DFT-r2SCAN predicts that a (11$\bar{2}$1)-oriented hexagonal Zr$_{2}$Y surface (space group P6/mmm) has a surface energy of 1.61 J/m².

DFT-r2SCAN predicts that the (170) surface of TaNb2B4 (space group Immm) has a surface energy of 3.08 J/m².

DFT-r2SCAN gives a (21$\bar{3}$0)-oriented hexagonal WC surface (space group P$\bar{6}$m2) a surface energy of 4.12 J/m². In the lab, WC (P-6m2) shows a mean surface energy of 2.8 J/m².

DFT-r2SCAN gives a (310)-oriented tetragonal VZn$_{4}$Mg$_{11}$Se$_{16}$ surface (space group I4/mmm) a surface energy of 0.48 J/m².